Computed values

With r²SCAN on r²SCAN+rVV10 geometries, we obtain for a surface Ta atom (bonded to 5 N, and to O of the adsorbate; 0.6 Å below the adsorbate-free surface's top heavy atom) beside intact adsorbed H2O2 on bare cubic TaN(100), distorted (coverage 0.65 per nm²) (remark: the thin slab distorts; the surface is metastable, as it has a lower form; at best metastable, as a reacted form is lower) a ground-state QTAIM charge of Ta of 1.81 e and a q_Bader(Ta) with the core hole (hole charge included) of 1.30 e.
With r²SCAN, we obtain for Ta replacing Co (Ta(Co)) in cobalt disilicide [#225] a QTAIM atomic charge q(Ta) of 0.73 e, a magnetic moment on the Ta atom of 0.0 μ_B, a defect relaxation volume of 12.4 Å^3, a shortest Ta-Si interatomic distance of 2.43 angstrom and a shortest Ta-Co interatomic distance of 3.14 angstrom.
Calculations on a Ta atom (bonded to 2 O at 2.01 to 2.05 Å and 5 N at 2.22 to 2.26 Å; in the electrode's outer plane) in a stack of TaN(001)–amorphous HfO2–TaN(001) junction with O added at an areal density of 4.8 nm⁻² with r²SCAN (remark: one small model of the interface; the stack has a lower, rebuilt form) yield a ground-state QTAIM charge of Ta of 2.61 e.
Calculations on single Ta atom on freestanding monolayer 1H-MoS2 with an O_S substitutional defect in the upper face (as adsorbed, bottom-side approach) with r²SCAN+rVV10 yield a Bader effective charge of Ta, positive for electron loss of 1.35 e, a μ_Ta (Hirshfeld) of 0.17 μ_B, a net spin moment of 1 μ_B, a nearest-neighbor Ta–S distance of 2.23 angstrom and a nearest-neighbor Ta–Mo distance of 2.55 angstrom.